With PBEsol+D3(BJ), we obtain for N-site O (O<sub>N</sub>) (site 1 of 8) in Ge<sub>2</sub>SiN<sub>4</sub> (Pm) (1 in 16) (remark: doubtful: it includes the strain energy of another functional's geometry) a substitutional energy of -0.32 eV.

Calculations on K-site Sr (Sr<sub>K</sub>) in rhombohedral potassium metaniobate (1 in 7) with vdW-DF (remark: doubtful: it includes the strain energy of another functional's geometry) yield a substitutional energy of -2.21 eV.

With PBEsol, we obtain for Sn-site In (In<sub>Sn</sub>) (next to 6 S) in TiSn<sub>3</sub>S<sub>7</sub>Se (Cm) (1 in 6) a substitutional energy of 0.50 eV.

With PET-MAD-S 1.6 (machine-learned potential), we obtain for Si-site Ga (Ga<sub>Si</sub>) (next to 4 Si) in SiGe (R3m) (1 in 16) a substitutional energy of 0.13 eV.

With PBEsol, we obtain for Al-site Sn (Sn<sub>Al</sub>) (next to 1 As and 3 P) in Al<sub>2</sub>PAs (R3m) (1 in 14) a substitutional energy of 1.80 eV.

With PBEsol, we obtain for Co substituting for Fe in rhombohedral BiFeO3 (R3c) (1 in 6) a substitutional energy of 1.18 eV.

With LDA, we obtain for Cu-site Au (Au<sub>Cu</sub>) in CuOsO<sub>3</sub> (R-3c) (1 in 8) (remark: doubtful: it includes the strain energy of another functional's geometry) a substitutional energy of 2.64 eV.

With PBE, we obtain for Cd substituting for Li (site 2 of 2) in Li2TaNbO6 (R3) (1 in 8) a substitutional energy of 3.88 eV.